When the (001) surface of MoRh2 [Pnma] (4.1 Å film) is calculated with PET-OMat-S (machine-learned potential), the specific surface energy is 2.60 J m⁻².
We ran MACE-MPA-0 (machine-learned potential) on the (010) surface of Gd2B3C2 [Cmmm] (13.6 Å film) and found that its specific surface energy is 2.87 J m⁻².
When a (110)-oriented surface of β-tungsten (thickness t = 8.0 Å) is calculated with r2SCAN, the specific surface energy is 3.85 J m⁻². In experiments on W (Im-3m), the mean surface energy is 2.9 J/m².
When the (11-20) surface of YRhAl4Ge2 [R-3m] (6.1 Å film) is calculated with r2SCAN, the specific surface energy is 1.37 J m⁻².
When a (001)-oriented surface of La2Sb [Pnma] (thickness t = 21.0 Å) is calculated with PBEsol, the specific surface energy is 0.93 J m⁻².
We ran MS-B86bl on a (001)-oriented surface of ZnTiMg [P4/nmm] (thickness t = 10.3 Å) (remark: doubtful: it includes the strain energy of another functional's geometry) and found that its specific surface energy is 0.69 J m⁻².
We ran SevenNet-0 (machine-learned potential) on a (110)-oriented surface of CoMoTaTi [F-43m] (thickness t = 6.5 Å) and found that its specific surface energy is 2.35 J m⁻².
When a (110)-oriented surface of ZnRhRuTi [F-43m] (thickness t = 8.5 Å) is calculated with PBEsol, the specific surface energy is 2.25 J m⁻².
We ran rev-vdW-DF2 on a (10-10)-oriented surface of PdHfAs [P-62m] (thickness t = 11.5 Å) (remark: doubtful: it includes the strain energy of another functional's geometry) and found that its specific surface energy is 1.71 J m⁻².
We ran HSE06 on a (100)-oriented surface of AgNaF2 [C2/m] (thickness t = 5.4 Å) and found that its specific surface energy is 0.16 J m⁻².
When a (110)-oriented surface of ZnIrTaMg [F-43m] (thickness t = 13.3 Å) is calculated with MACE-MPA-0 (machine-learned potential), the specific surface energy is 1.44 J m⁻².
We ran PBEsol on the (010) surface of La2Fe2Al2C [C2/m] (4.2 Å film) and found that its specific surface energy is 1.50 J m⁻².
When a (100)-oriented surface of Cu4Ag2Ni [I4mm] (thickness t = 5.5 Å) is calculated with MACE-MPA-0 (machine-learned potential) (remark: doubtful: the cells may differ in a second way, such as a distortion that only some of them made, so their differences needn't come from the stated change), the specific surface energy is 1.23 J m⁻².
We ran r2SCAN on the (100) surface of LaRu2GeN [Cmcm] (3.9 Å film) and found that its specific surface energy is 1.56 J m⁻².
When a (11-20)-oriented surface of AuAgNa2Te2 [P-6m2] (thickness t = 7.0 Å) is calculated with PBEsol, the specific surface energy is 0.40 J m⁻².
We ran optPBE-vdW on a (001)-oriented surface of NiYGe2 [Cmcm] (thickness t = 8.3 Å) (remark: doubtful: it includes the strain energy of another functional's geometry) and found that its specific surface energy is 1.01 J m⁻².
We ran PET-OMAD-S (machine-learned potential) on a (11-20)-oriented surface of AlIn3Sb4 [P3m1] (thickness t = 11.3 Å) and found that its specific surface energy is 0.40 J m⁻².
We ran optPBE-vdW on a (110)-oriented surface of HgAg2GeS2Se2 [Fmm2] (thickness t = 8.6 Å) (remark: doubtful: it includes the strain energy of another functional's geometry) and found that its specific surface energy is 0.53 J m⁻².
We ran LDA on a (100)-oriented surface of Cs2GeCl5Br [I4mm] (thickness t = 14.7 Å) (remark: doubtful: it includes the strain energy of another functional's geometry) and found that its specific surface energy is 0.14 J m⁻².
We ran SOGGA on a (001)-oriented surface of ZrMgSb [P4/nmm] (thickness t = 14.7 Å) and found that its specific surface energy is 0.70 J m⁻².
We ran PBEsol on a (001)-oriented surface of AlLaGe2 [Cmcm] (thickness t = 4.7 Å) and found that its specific surface energy is 0.65 J m⁻².
When the (001) surface of In4Sn [P4/nbm] (13.1 Å film) is calculated with r2SCAN, the specific surface energy is 0.42 J m⁻².
We ran HSE06 on the (001) surface of bct Sn [I4/mmm] (6.7 Å film) (remark: doubtful: it includes the strain energy of another functional's geometry) and found that its specific surface energy is 0.23 J m⁻². Experiment gives Sn (I41/amd) a mean surface energy of 0.685 J/m² (at the melting point).
When a (100)-oriented surface of AlZn4Cu4 [I4/mmm] (thickness t = 7.8 Å) is calculated with r2SCAN, the specific surface energy is 1.41 J m⁻².
When a (110)-oriented surface of NiCo3Fe3 [I4mm] (thickness t = 5.2 Å) is calculated with r²SCAN+rVV10 (remark: doubtful: it includes the strain energy of another functional's geometry), the specific surface energy is 2.82 J m⁻².
When a (10-10)-oriented surface of GaSc3O [P63/mmc] (thickness t = 5.3 Å) is calculated with HSE06 (remark: doubtful: it includes the strain energy of another functional's geometry), the specific surface energy is 1.25 J m⁻².
We ran PBEsol on the (101) surface of Zr4CoPd [P4/mcc] (8.3 Å film) and found that its specific surface energy is 1.93 J m⁻².
We ran r²SCAN+SOC on a (11-20)-oriented surface of molybdenum dinitride [P-6m2] (thickness t = 5.8 Å) and found that its specific surface energy is 3.25 J m⁻².
We ran PBEsol on the (11-20) surface of CoNi2Cu5 [R3m] (5.0 Å film) and found that its specific surface energy is 2.27 J m⁻².
When a (101)-oriented surface of TaTi2Si2 [P4/mbm] (thickness t = 9.0 Å) is calculated with PBEsol, the specific surface energy is 2.76 J m⁻².
When the (010) surface of Y3GaSe2 [Immm] (5.7 Å film) is calculated with MACE-MPA-0 (machine-learned potential), the specific surface energy is 0.67 J m⁻².
When a (11-20)-oriented surface of Ni3Co [R-3m] (thickness t = 4.9 Å) is calculated with MACE-MPA-0 (machine-learned potential), the specific surface energy is 2.61 J m⁻².